Computed values

## SiO2/4H-SiC(1-100), Si atom (bonded to 4 O at 1.58 to 1.81 Å; 3.9 Å from the defect's centre; 3.0 Å into the amorphous SiO2 from the interface) at an O vacancy (charge +1; spin moment 1 μB; 4.6 Å into the amorphous SiO2 from the interface) in a stack
HSE06 ΔSCF results
remark: atoms' shifts narrowly missed their lab check; one small model of the interface; the mean of any spin-split line; atoms move off their sites; the frozen core made Si's shifts 12% too large in test molecules; not converged with the cell's size
Si 2p core-level shift relative to the same atom in the defect-free structure: 0.84 eV